{"compound": "cubic carborundum", "space_group": "F4̄3m", "system": "C-site S impurity at the Lomer edge dislocation with Si core, Burgers vector 1/2⟨110⟩, line along ⟨110⟩, glide plane (001), core structure: 5/7 ring, one defect per 12.3 Å of line", "method": "HSE06 on r²SCAN geometries", "remark": "the same calculation in r2SCAN missed its lab check in Si; may be much too strong, as the cell's other dislocations add to the shear; the crystal between the cell's cores is strongly sheared", "binding energy to the dislocation (positive if they attract, Fermi level 0.34 eV above the valence band) [eV]": 2.81, "binding energy to the dislocation (positive if they attract, Fermi level 2.18 eV above the valence band) [eV]": 3.09}
{"compound": "cubic elemental silicon", "space_group": "Fd3̄m", "system": "Ir_Si at the perfect screw dislocation, Burgers vector 1/2⟨110⟩, line along ⟨110⟩, core structure: glide set, reconstructed with a double period, one defect per 15.4 Å of line", "method": "HSE06 on r²SCAN geometries", "remark": "the same calculation in r2SCAN missed its lab check", "binding energy to the dislocation (positive if they attract, Fermi level at mid-gap, charge -1 at the core and +1 in the bulk) [eV]": 0.98, "binding energy to the dislocation (positive if they attract, charge 0) [eV]": 0.71, "binding energy to the dislocation (positive if they attract, charge -1) [eV]": 1.36}
{"compound": "cubic gallium(III) arsenide", "space_group": "F4̄3m", "system": "vacancy on the Ga sublattice at the As core of the vacancy-type Frank partial, b = 1/3⟨111⟩, line direction ⟨110⟩, stacking fault on (111), lowest-energy core structure found, one defect per 16.0 Å of dislocation line", "method": "HSE06 on r²SCAN geometries", "remark": "the same calculation in r2SCAN missed its lab check in Si; includes the potential of a charged line, which depends on the cell; may include the metastable core's own relaxation", "binding energy to the dislocation (positive if they attract, Fermi level at mid-gap, charge -1 at the core and -2 in the bulk) [eV]": 2.81, "binding energy to the dislocation (positive if they attract, charge -1) [eV]": 3.09, "binding energy to the dislocation (positive if they attract, charge -3) [eV]": 1.93}
{"compound": "cubic indium(III) phosphide", "space_group": "F4̄3m", "system": "Se substituting for P at the In core of a 90° Shockley partial, Burgers vector 1/6⟨112⟩, line along ⟨110⟩, glide plane (111), core structure: glide set, with the double-period reconstruction, one defect per 16.7 Å of line", "method": "r²SCAN", "remark": "this method missed its lab check in Si; includes the potential of a charged line, which depends on the cell", "binding energy to the dislocation (positive if they attract, Fermi level 0.54 eV above the valence band) [eV]": 0.51, "binding energy to the dislocation (positive if they attract, Fermi level 1.03 eV above the valence band) [eV]": 0.51}